crystal & symmetry & case & functional & calculated band gap E$_{g}$ [eV] \\
\hline
Ag4Co3IrTe8 & R-3m & -3% biaxial strain in the (0001) plane & HSE06 & 0.00 \\